Compound	Symmetry	Case	Method	Remark	Result
Cs3AlO3	P21/c	-	r2SCAN	-	r.m.s. amplitude of vibration of cesium parallel to the a axis at 298 K 0.155 Å; u_rms(Cs) along b at 298 K 0.165 Å; square root of the c-axis mean-square displacement (MSD) of Cs at 298 K 0.153 Å; r.m.s. amplitude of vibration of aluminum parallel to the a axis at 298 K 0.107 Å; u_rms(Al) along b at 298 K 0.131 Å; square root of the c-axis mean-square displacement (MSD) of Al at 298 K 0.110 Å
AgAlGeTe4	I-4	-	r²SCAN and r²SCAN+rVV10	signs depend on the cell's orientation	r41^ion -1.67 pm/V; r63^ion -0.49 pm/V; r51^ion 1.58 pm/V; r13^ion 0.37 pm/V
hexagonal perovskite BaNiO3	-	holes	r²SCAN+U + spin-orbit coupling	-	300 K Seebeck coefficient when doped to 1e+18 carriers per cubic centimeter 732 uV/K; 300 K Seebeck coefficient when doped to 1e+19 carriers per cubic centimeter 534 uV/K; 300 K Seebeck coefficient when doped to 1e+20 carriers per cubic centimeter 339 uV/K; 300 K Seebeck coefficient when doped to 1e+21 carriers per cubic centimeter 167 uV/K
Ba3MgSb2O9	P-3m1	for T = 600 K	r2SCAN	-	frequency ω at which the normalized cumulative κL of 100 nm grains reaches 50% 76 cm^-1; frequency ω at which the normalized cumulative κL of 100 nm grains reaches 90% 245 cm^-1
CaNiIn2	Cmcm	-	r2SCAN	-	r.m.s. amplitude of vibration of indium parallel to the a axis at 298 K 0.092 Å; u_rms(In) along b at 298 K 0.103 Å; square root of the c-axis mean-square displacement (MSD) of In at 298 K 0.085 Å
BaLu2O4	Pnma	-	r2SCAN	-	r.m.s. amplitude of vibration of barium parallel to the a axis at 298 K 0.073 Å; u_rms(Ba) along b at 298 K 0.072 Å; square root of the c-axis mean-square displacement (MSD) of Ba at 298 K 0.082 Å; r.m.s. amplitude of vibration of lutetium parallel to the a axis at 298 K 0.065 Å; u_rms(Lu) along b at 298 K 0.061 Å; square root of the c-axis mean-square displacement (MSD) of Lu at 298 K 0.064 Å
RbYbO2	R-3m	at 300 K	r2SCAN	-	heat-carrier mean free path (median) 21 nm; thermal-conductivity-weighted median phonon group velocity 2.2 km/s; κ-weighted median phonon relaxation time 10 ps
BaCa2BiAs	P4mm	-	r²SCAN + spin-orbit coupling	-	number density of carriers of each sign without doping at 900 K 2.4e+16 cm^-3
gasparite-(Ce) (CeAsO4)	-	-	r²SCAN+U	-	r.m.s. amplitude of vibration of cerium parallel to the a axis at 298 K 0.079 Å; u_rms(Ce) along b at 298 K 0.074 Å; square root of the c-axis mean-square displacement (MSD) of Ce at 298 K 0.078 Å; r.m.s. amplitude of vibration of arsenic parallel to the a axis at 298 K 0.066 Å; u_rms(As) along b at 298 K 0.069 Å; square root of the c-axis mean-square displacement (MSD) of As at 298 K 0.070 Å
Cs3GdSb2O6	P-3m1	for T = 600 K	r2SCAN	-	phonon thermal conductivity along the a axis 1.4 W/m·K; κ_lat (b axis) 1.4 W/m·K; LTC along the c-axis 0.57 W/m·K
Mg3Nb6O11	P-3m1	holes	HSE06 + spin-orbit coupling	-	600 K Seebeck coefficient when doped to 1e+18 carriers per cubic centimeter 732 uV/K; 600 K Seebeck coefficient when doped to 1e+19 carriers per cubic centimeter 534 uV/K; 600 K Seebeck coefficient when doped to 1e+20 carriers per cubic centimeter 340 uV/K; 600 K Seebeck coefficient when doped to 1e+21 carriers per cubic centimeter 165 uV/K
Cs2Ag2PaTe4	C2/m	for T = 300 K	r²SCAN+rVV10	-	lattice contribution to the thermal conductivity along a within one grain of size 100 nm 0.48 W/m·K; κL ∥ b (within one 100 nm grain) 0.53 W/m·K; single-grain lattice thermal conductivity κl (c axis, 100 nm grain) 0.34 W/m·K